Calculated properties

CoCl2 adsorbate on the CoSi(100) slab with mixed Co–Si termination and a pre-existing adlayer of 6.8 CH3 units per nm², 1.17 nm² cell; rev-vdW-DF2 (remark: the layer rearranges into a higher form than its reference, and a lower one may exist); q_ads (Bader) -0.92 e; change in work function due to adsorption 0.58 eV; largest harmonic frequency of the adsorbed species 346 1/cm
N_Si in the vicinity of the Si4O5N2/Si(001) interface, 3.9 Å into the Si from interface 1; TASK (remark: one site in one model; one charge is only metastable; the same calculation in HSE06 missed its lab check); energy of the +1/0 charge transition level above the valence-band maximum of silicon -0.09 eV
the aqueous cleavage of the Si-O bond of Si(OSi(OH)3)F2-OSi(OH)3 (a cluster model of SiO2) by water (helped by H3PO4), 3 further explicit waters, etchant at 1 mol/L, associative path; ωB97M-V/SMD//B3LYP-D4 (remark: this method missed its lab check); relative Gibbs energy of TS4 (Si-O bond breaking, 25 °C, separated reactants set to zero) 38.7 kJ/mol; product-complex free energy at 25 °C, referenced to the free reactants 22.1 kJ/mol
formation of Ti(GeH2Br)Br3 from TiBr4 and GeH2 via gas-phase insertion; CCSD(T)//ωB97X-D3(BJ) (remark: the same calculation in ωB97M-V missed its lab check on activation energies; its basis overbinds saddles with such heavy atoms, so the barrier is probably too low); activation enthalpy at 298 K relative to the separated reactants on the singlet surface -26.9 kJ/mol
Ge substitution for Al at the (112)[1-10] symmetric tilt GB in CuAl2 (θ phase), substituting for Al 1.3 Å from the boundary plane, one solute atom per 0.83 nm²; r2SCAN meta-GGA (remark: not checked against measurements); E_seg relative to a substitutional site in bulk CuAl2 (negative if bound) 0.01 eV
hexagonal La2O3, Ge_La-Zr_La, charge +2, atom: Ge with 4 O at 1.76 to 1.81 Å, part of the defect; r2SCAN meta-GGA; ground-state partial charge on germanium from Bader analysis 2.38 e
Ni at the Σ9 (221)[1-10] symmetric tilt grain boundary in fcc Rh, substituting for Rh, 2.31 solute atoms per nm²; LDA + Landauer transport (remark: the same calculation in r2SCAN missed its lab check on pure metals' clean boundaries; what a magnetic solute adds depends strongly on the functional; the functionals differ on the solute's moment; may not be converged; its magnetic state is unsure); ΔRA relative to the clean boundary 0.042 fΩ m²; Sharvin-corrected specific resistance 0.448 fΩ m²; mean electron reflection probability 50.2 %; G/A (Landauer) 1.120 ×10¹⁵ S/m²
A1 (fcc) Cu as an ideal crystal, pulled normal to (221) at 0 K with the lateral lattice held and no shear, in its smallest cell, which allows no slip, tension positive; GGA-PBEsol; normal stress at 30% elongation 23.7 GPa; normal stress at 33% elongation 23.1 GPa
shorted metal-ferroelectric-metal structure of Pca2_1 Hf0.5Zr0.5O2(001) with O-terminated RuO2(100) as top and bottom electrodes, 6 cation planes thick, ordered alloy, rutile RuO2 strained to fit the film, abrupt single-domain model, polarization counted from cubic fluorite, polarity named as it started, at the interface that the polarization points toward; r²SCAN+rVV10 (remark: not checked against measurements; the film distorted out of its phase; the film reconstructed here); density of atomic contacts across the interface between film-side Zr and electrode-side Ru 7.6 per nm²; minimum d(Zr–Ru) across the interface (film Zr, electrode Ru) 2.99 Å; average length of interfacial contacts between Zr atoms of the film and Ru atoms of the electrode 3.26 Å
the aqueous cleavage of the Ga-As bond of Ga(OH)2(H2O)-AsH2 (a cluster model of GaAs) by OH⁻, 2 further explicit waters, etchant at 1 mol/L, hydrolysis; ωB97M-V/C-PCM//B3LYP-D4 (remark: this method missed its lab check; the change with temperature is unreliable; the metal has fewer neighbors than in many solids, so may react far more easily than its film; the metal may hold too few waters; ωB97M-V's barriers on metals are below measured ones); log10(k_Eyring/s⁻¹) per bond at 80 °C with 1 mol/L etchant -0.1
elementary step *SiHI2 → *SiHI + *I on the Si/Ti-terminated (131) facet of TiSi2 (C54 structure, a < b < c); harmonic transition-state theory on optB88-vdW//rev-vdW-DF2 (remark: the same calculation in rev-vdW-DF2 missed its lab check on barriers); log10 k_f(200 °C) in s⁻¹ 12.4; log10 k_f(300 °C) in s⁻¹ 12.4; log10 k_f(400 °C) in s⁻¹ 12.5; base-10 logarithm of the per-site reverse rate constant in s⁻¹ at 300 °C and unit coverages 6.1
Si, Sn_Si-Te_Si, net spin 1 μB at charge +1 and 0 μB at charge 0; HSE06 hybrid DFT (remark: depends on the cell's size); charge-state transition level (0/+1) referenced to the VBM 1.03 eV; charge-state transition level (0/+1) under the CBM 0.11 eV